Simulation summary

Within DFT (PBEsol), Ir_{i}^{0} in hcp iridium [P63/mmc] (36-atom cell, from the pure elements) is found to have a formation energy of 10.2 eV.
Bi substituting for Te in HfTe2 [P-3m1] (under -2% of biaxial strain in the (0001) plane, 1 in 18) was studied in DFT (LDA), where its mean density of states in a window of roughly ±0.4 eV centred on E_F equals 0.364 states/eV per atom.
orthorhombic W2MoS6O3 [Cmmm] was studied in DFT (LDA), where its mean density of states in a window of roughly ±0.4 eV centred on E_F equals 0.318 states/eV per atom.
Within r²SCAN+D3(BJ), I substituting for Se in trigonal Se [P3121] (1 in 27) is found to have an a-axis lattice constant of 4.309 Å, a unit cell dimension c of 5.136 Å, a doped-site bond distance d_avg, averaged over the 2 nearest neighbours of 2.756 Å and a volume change per atom of 2.165 %.